Computed values

We ran PBE on tetragonal Ba₂Sb (100) in No. 139 (7.9 Å thick film) and found that its average nearest-neighbor distance is 3.560 Å, its slab thickness between the outermost nuclei is 6.750 Å and its shortest interatomic distance is 3.375 Å.
We ran PBEsol on the (100) surface of HfTiO4 in I-4m2 (9.7 Å film) and found that its average nearest-neighbor distance is 1.921 Å, its slab thickness between the outermost nuclei is 8.715 Å and its shortest interatomic distance is 1.751 Å.